| Compound | Symmetry | Case | Theory | Remark | Result |
|---|---|---|---|---|---|
| SrCuTeF | #129 | hole-type charge carriers | r2SCAN with spin–orbit coupling | - | Seebeck coefficient S at T = 600 K and doping concentration 1e+18 cm⁻³ 592 μV K⁻¹; Seebeck coefficient S at T = 600 K and doping concentration 1e+19 cm⁻³ 395 μV K⁻¹; Seebeck coefficient S at T = 600 K and doping concentration 1e+20 cm⁻³ 208 μV K⁻¹; Seebeck coefficient S at T = 600 K and doping concentration 1e+21 cm⁻³ 89 μV K⁻¹ |
| NbNiTe₅ | #63 | conduction-band electrons | r2SCAN with spin–orbit coupling | The undoped crystal's own electrons and holes change the coefficient by 10 μV/K or more up to 10²⁰ per cm³ at 300 K, up to 10²¹ at 600 K and up to 10²¹ at 900 K, and the second set's often at heavier doping and lower temperature too. Those values hang on the overlap, and on giving electrons and holes the same relaxation time. r2SCAN can close a real gap. HSE06 gives these bands no gap | Seebeck coefficient S at T = 600 K and doping concentration 1e+18 cm⁻³ 0 μV K⁻¹; Seebeck coefficient S at T = 600 K and doping concentration 1e+19 cm⁻³ 0 μV K⁻¹; Seebeck coefficient S at T = 600 K and doping concentration 1e+20 cm⁻³ 0 μV K⁻¹; Seebeck coefficient S at T = 600 K and doping concentration 1e+21 cm⁻³ -2 μV K⁻¹ |
| CsHoS₂ | #166 | hole-type charge carriers | r2SCAN with spin–orbit coupling | - | Seebeck coefficient S at T = 600 K and doping concentration 1e+18 cm⁻³ 661 μV K⁻¹; Seebeck coefficient S at T = 600 K and doping concentration 1e+19 cm⁻³ 463 μV K⁻¹; Seebeck coefficient S at T = 600 K and doping concentration 1e+20 cm⁻³ 275 μV K⁻¹; Seebeck coefficient S at T = 600 K and doping concentration 1e+21 cm⁻³ 135 μV K⁻¹ |
| copper indium selenophosphate (CuInP₂Se₆) | #163 | conduction-band electrons | r2SCAN with spin–orbit coupling | The undoped crystal's own electrons and holes change the coefficient by 10 μV/K or more up to 10¹⁸ per cm³ at 600 K and up to 10¹⁹ at 900 K, and the second set's often at heavier doping and lower temperature too. Those values hang on the gap, and on giving electrons and holes the same relaxation time. r2SCAN usually makes a gap too narrow. HSE06 gives these bands a gap of 1.22 eV | Seebeck coefficient S at T = 600 K and doping concentration 1e+18 cm⁻³ -368 μV K⁻¹; Seebeck coefficient S at T = 600 K and doping concentration 1e+19 cm⁻³ -209 μV K⁻¹; Seebeck coefficient S at T = 600 K and doping concentration 1e+20 cm⁻³ -107 μV K⁻¹ |
| K₂ScSi₄O₁₀F | #87 | conduction-band electrons | r2SCAN with spin–orbit coupling | - | Seebeck coefficient S at T = 600 K and doping concentration 1e+18 cm⁻³ -504 μV K⁻¹; Seebeck coefficient S at T = 600 K and doping concentration 1e+19 cm⁻³ -308 μV K⁻¹; Seebeck coefficient S at T = 600 K and doping concentration 1e+20 cm⁻³ -132 μV K⁻¹; Seebeck coefficient S at T = 600 K and doping concentration 1e+21 cm⁻³ -53 μV K⁻¹ |
| thallium tetrafluoroaluminate (TlAlF₄) | #140 | conduction-band electrons | r2SCAN with spin–orbit coupling | - | Seebeck coefficient S at T = 600 K and doping concentration 1e+18 cm⁻³ -646 μV K⁻¹; Seebeck coefficient S at T = 600 K and doping concentration 1e+19 cm⁻³ -448 μV K⁻¹; Seebeck coefficient S at T = 600 K and doping concentration 1e+20 cm⁻³ -256 μV K⁻¹; Seebeck coefficient S at T = 600 K and doping concentration 1e+21 cm⁻³ -98 μV K⁻¹ |
| yttrium vanadate (YVO₄) | #141 | hole-type charge carriers | r2SCAN with spin–orbit coupling | - | Seebeck coefficient S at T = 600 K and doping concentration 1e+18 cm⁻³ 818 μV K⁻¹; Seebeck coefficient S at T = 600 K and doping concentration 1e+19 cm⁻³ 620 μV K⁻¹; Seebeck coefficient S at T = 600 K and doping concentration 1e+20 cm⁻³ 423 μV K⁻¹; Seebeck coefficient S at T = 600 K and doping concentration 1e+21 cm⁻³ 234 μV K⁻¹ |
| SrCaYBiO₆ | #2 | conduction-band electrons | r2SCAN with spin–orbit coupling | - | Seebeck coefficient S at T = 600 K and doping concentration 1e+18 cm⁻³ -607 μV K⁻¹; Seebeck coefficient S at T = 600 K and doping concentration 1e+19 cm⁻³ -411 μV K⁻¹; Seebeck coefficient S at T = 600 K and doping concentration 1e+20 cm⁻³ -231 μV K⁻¹; Seebeck coefficient S at T = 600 K and doping concentration 1e+21 cm⁻³ -100 μV K⁻¹ |